DFT results

GeMg2O4 (space group Cmc2_1) was studied in MACE-MPA-0+D3(BJ) (machine-learned potential), where its formation energy equals -2.5 eV/atom.